Calculated properties

MgAl2Si10O24 [P1, No. 1]
functional: PBEsol
modulus of rigidity: 14 GPa
modulus of elasticity in tension: 38 GPa

cadmium indium selenide (Cd2In2Se5) [C2, No. 5]
functional: r2SCAN+rVV10
modulus of rigidity: 15 GPa
modulus of elasticity in tension: 40 GPa